Calculated properties

PBEsol gives Sc5Ge3 (P6_3/mcm) ((0001) biaxial strain, ε = -3%) an energy relative to the unstrained cell of 28.91 meV/atom and a mean in-plane stress, positive in tension of -8.335 GPa. r2SCAN gives 21H-SiC (P3m1) (+1% biaxial strain in the (0001) plane) an energy relative to the unstrained cell of 3.923 meV/atom and a mean in-plane stress, positive in tension of 5.969 GPa. PBEsol predicts that CrSi2 (Fddd) ([010], [100] shear strain component = +1.12%) has an energy relative to the unstrained cell of 0.788 meV/atom and a shear stress of 1.952 GPa. PET-OMat-S (machine-learned potential) gives Mn8Ge (I4/mmm) ((001) biaxial strain, ε = -1.6%) an energy relative to the unstrained cell of 3.668 meV/atom and a mean in-plane stress, positive in tension of -3.733 GPa. PBEsol gives Al6N2P3As (P3m1) (+2% biaxial strain in the (0001) plane) an energy relative to the unstrained cell of 7.595 meV/atom and a mean in-plane stress, positive in tension of 3.525 GPa. PET-MAD-S 1.6 (machine-learned potential) gives 4H-Ge (P63/mmc) (+3% uniaxial strain along [0001], other dimensions held) an energy relative to the unstrained cell of 8.053 meV/atom and a uniaxial stress, positive in tension of 3.626 GPa. MACE-MPA-0 (machine-learned potential) predicts that Ag3Au3In2 (C2) (+2% biaxial strain in the (001) plane) has an energy relative to the unstrained cell of 4.230 meV/atom and a mean in-plane stress, positive in tension of 1.794 GPa. mBEEF gives Cs2NaScCl6 double perovskite (Fm-3m) ((001) biaxial strain, ε = +1%) an energy relative to the unstrained cell of 0.456 meV/atom and a mean in-plane stress, positive in tension of 0.412 GPa. SevenNet-l3i5 (machine-learned potential) gives NbNiSi3 (Cmmm) (+1.6% uniaxial strain along [001], other dimensions held) an energy relative to the unstrained cell of 2.231 meV/atom and a uniaxial stress, positive in tension of 3.096 GPa. PBEsol predicts that TaMn2Ga (P4/mmm) (ε_biax = +3.6% in the (001) plane, all other strains zero) has an energy relative to the unstrained cell of 45.54 meV/atom and a mean in-plane stress, positive in tension of 14.48 GPa. SevenNet-0 (machine-learned potential) predicts that paratellurite (TeO2) (+2% [001] uniaxial strain) has an energy relative to the unstrained cell of 0.887 meV/atom and a uniaxial stress, positive in tension of 0.832 GPa. r²SCAN+D3(BJ) gives InGeTe3 (R-3) (ε_biax = -4.5% in the (0001) plane, all other strains zero) an energy relative to the unstrained cell of 46.23 meV/atom and a mean in-plane stress, positive in tension of -5.613 GPa. PBEsol gives Pt3In2 (P6_3/mmc) (-3% [1-100] uniaxial strain) an energy relative to the unstrained cell of 12.41 meV/atom and a uniaxial stress, positive in tension of -7.252 GPa. PET-OMat-S+D3(BJ) (machine-learned potential) predicts that ZrTeSe4 (C2/m) ((100) biaxial strain, ε = +3%) has an energy relative to the unstrained cell of 14.60 meV/atom and a mean in-plane stress, positive in tension of 2.910 GPa. MACE-MPA-0 (machine-learned potential) gives InCr4NiSe8 (F-43m) (+2.25% uniaxial strain along [001]) an energy relative to the unstrained cell of 1.626 meV/atom and a uniaxial stress, positive in tension of 1.120 GPa. r2SCAN predicts that SiGeO4 (I-4) ([100], [001] shear strain component = +1.8%) has an energy relative to the unstrained cell of 0.432 meV/atom and a shear stress of 0.397 GPa. SevenNet-0 (machine-learned potential) predicts that alpha2-Ti3Al ([1-100], [0001] shear strain component = +3.6%) has an energy relative to the unstrained cell of 1.453 meV/atom and a shear stress of 0.756 GPa. PET-OMat-S (machine-learned potential) predicts that In2Ge2O7 (Fd-3m) (+2.4% uniaxial strain along [110], other dimensions held) has an energy relative to the unstrained cell of 5.328 meV/atom and a uniaxial stress, positive in tension of 6.201 GPa. MACE-MPA-0 (machine-learned potential) predicts that V2Ru3Ir3 (R-3m) (+1.8% shear strain between [0001] and [11-20]) has an energy relative to the unstrained cell of 2.344 meV/atom and a shear stress of 2.970 GPa. PET-OMAD-S (machine-learned potential) predicts that InAlAs2 (P3m1) (-2% biaxial strain in the (11-20) plane) has an energy relative to the unstrained cell of 6.954 meV/atom and a mean in-plane stress, positive in tension of -2.179 GPa. SevenNet-l3i5 (machine-learned potential) predicts that AgSc4AlSe8 (P-42m) (+1.2% [100] uniaxial strain) has an energy relative to the unstrained cell of 0.215 meV/atom and a uniaxial stress, positive in tension of 0.196 GPa. rev-vdW-DF2 gives In2B4PSb5 (P3m1) (+0.75% biaxial strain in the (0001) plane) (remark: doubtful) an energy relative to the unstrained cell of 1.042 meV/atom. PET-OMat-S (machine-learned potential) gives Ba2In2O5 (Ima2) (+0.5% biaxial strain in the (001) plane) an energy relative to the unstrained cell of 0.460 meV/atom and a mean in-plane stress, positive in tension of 0.834 GPa. rev-vdW-DF2 predicts that Ge4Sb2S7 (R-3m) (-1% [1-100] uniaxial strain) has an energy relative to the unstrained cell of 0.643 meV/atom and a uniaxial stress, positive in tension of -0.893 GPa. SG4 gives SnPb2Si13 (P-42m) (-1.2% biaxial strain in the (001) plane) an energy relative to the unstrained cell of 2.677 meV/atom and a mean in-plane stress, positive in tension of -1.599 GPa. GFN1-xTB (tight binding) predicts that Si5GeSn4 (R3m) (-0.5% biaxial strain in the (10-10) plane) has an energy relative to the unstrained cell of 0.395 meV/atom and a mean in-plane stress, positive in tension of -0.505 GPa. r2SCAN gives PtHgF6 (R-3) (+1.6% [0001] uniaxial strain) an energy relative to the unstrained cell of 0.195 meV/atom and a uniaxial stress, positive in tension of 0.420 GPa. PET-OMAD-S (machine-learned potential) gives Pt2Co2GeSi3 (Pm) ([001], [010] shear strain component = +1.8%) an energy relative to the unstrained cell of 1.454 meV/atom and a shear stress of 1.955 GPa. PET-MAD-S 1.6 (machine-learned potential) predicts that Zr2TiMoN4 (P2/m) ((100) biaxial strain, ε = +1.5%) has an energy relative to the unstrained cell of 5.254 meV/atom and a mean in-plane stress, positive in tension of 5.194 GPa. PET-OMat-S (machine-learned potential) gives IrCoRhAl4 (Amm2) ((001) biaxial strain, ε = -1%) an energy relative to the unstrained cell of 2.959 meV/atom and a mean in-plane stress, positive in tension of -3.350 GPa. SevenNet-0 (machine-learned potential) gives Co2Ag2Ir3 (Cm) ((001) biaxial strain, ε = -0.8%) (remark: doubtful: it relaxed to a cell whose proportions differ from the given one's by over 8%) an energy relative to the unstrained cell of 0.464 meV/atom and a mean in-plane stress, positive in tension of -0.639 GPa. PBEsol predicts that h-ZrRuP (P-62m) ((11-20) biaxial strain, ε = +1%) has an energy relative to the unstrained cell of 3.522 meV/atom and a mean in-plane stress, positive in tension of 3.749 GPa.